First-principles data

DFT-PBEsol run on tetragonal TlAlF₄ in P4/mmm finished: computed Eg^dir = 4.272 eV
optB88-vdW run on trigonal HfZr₃Se₈ in P3̄m1, under biaxial strain of +1.6% in the (0001) plane finished: computed bandgap = 0.38 eV
TPSS run on tetragonal Mn₂SbCl in P4mm finished: maximum local spin moment = 3.610 μ_B
HSE06@PBE run on ferroelectric LiNbO3 in R3c, -2.4% biaxial strain in the (11-20) plane finished: computed bandgap = 5.43 eV [measured: unstrained LiNbO3 (R3c): band gap = 4.0 eV (approximate value)]